Simulation summary

DFT (r2SCAN) predicts that P42/nmc tetragonal Hf0.5Zr0.5O2, Gd on 12.5% of cation sites, compensating O vacancies on 3.12% of O sites (polar-phase (111) in-plane lattice, ε∥ = +2%, this phase in its lowest-energy epitaxial orientation, single quasirandom Hf14Zr14Gd4O62 supercell) (remark: the same calculation in r2SCAN+rVV10 missed its lab check; the tetragonal cell is distorted, and is tetragonal only on average; linear only in small fields) has an orientationally averaged static dielectric constant, clamped cell of 40.5, a static permittivity normal to the film at fixed strain, with its fourfold axis at about 55° to the film's normal of 27.3, a lowest principal low-frequency permittivity at constant strain, electronic plus ionic of 25.6, a second-largest principal static permittivity at constant strain of 29.3 and a largest principal static εr at constant strain of 66.5.